A surface Ru atom (bonded to 9 Ru, and to N of the adsorbate; 0.1 Å above the adsorbate-free surface's top heavy atom) beside intact adsorbed BuNH2 on bare Ru(0001) (coverage 0.99 per nm²) was studied in RPBE ΔSCF on r²SCAN+rVV10 geometries (remark: its lab check passed, but had no case like this), where its Ru 3d5/2 core-level binding energy relative to E_F (calibrated against one experimental peak) equals 279.83 eV and its Ru 3d5/2 binding energy shift relative to the substrate peak equals -0.16 eV.